Compound & System & Method & Remark & ¹¹⁵In NQCC (C_Q) [MHz] & EFG tensor asymmetry \\
\hline
amorphous InGaZnO4 of low density (4.75 g/cm³) & In atom (neighbours O at 2.12, 2.13, 2.16, 2.22 and 2.54 Å; H at 2.03 Å; nearest metal Zn at 3.00 Å; 2.03 Å from the defect) at an O vacancy holding one H (charge +1; as H on metal; the missing O was bonded to 3 In; nearest metals In at 2.0 Å, In at 2.2 Å, In at 2.3 Å, Ga at 3.2 Å and Zn at 3.6 Å) & HSE06 on r2SCAN geometries & such values missed their lab check, which had only other elements; a learned potential made the glass & 246 & 0.35 \\